Computed values

Calculations on Zr4RuCu (Cmmm, #65) ((100) in-plane biaxial strain of -0.5%) with DFT (r2SCAN) yield a density of states N(E) averaged over approximately EF ± 0.2 eV of 0.589 states/eV per atom, an E(ε) − E(0) of 0.625 meV per atom and a ⟨σ∥⟩ (tension positive) of -0.973 GPa.

Calculations on Al5Sn (Cmmm) with DFT-PBEsol yield a density of states N(E) averaged over approximately EF ± 0.2 eV of 0.411 states/eV per atom.

Calculations on ZrTi2RuN4 (R3m, #160) with SOGGA yield a density of states N(E) averaged over approximately EF ± 0.2 eV of 0.255 states/eV per atom.

Calculations on MgHf2C (R-3m) with DFT (r2SCAN) yield a density of states N(E) averaged over approximately EF ± 0.2 eV of 0.444 states/eV per atom, an avg. Fermi velocity vF of 3.964 10⁵ m/s, a Drude plasma energy ħω_p averaged over directions of 3.620 eV, a ħω_p,c of 2.660 eV, a ⟨ρλ⟩ (orientational average) of 17.31 10⁻¹⁶ Ω m² and an ab-plane ρ × λ of 14.30 10⁻¹⁶ Ω m².